Computed values

[TASK] ordered Hf0.8Zr0.2S0.8Se1.2, antimony at the selenium position (site 4 of 6) in a sheet, x_Sb = 16.7% (remark: doubtful): net spin moment of the cell = 0.167 μB, largest spin moment on one atom = 0.051 μB
[DFT (PBEsol)] ordered Zr0.5Ti0.5FeIrAl (P-4m2), neutral antisite iridium on the aluminum sublattice (site 1 of 2), 32 atoms/cell: net spin moment of the cell = 1.968 μB, largest spin moment on one atom = 0.539 μB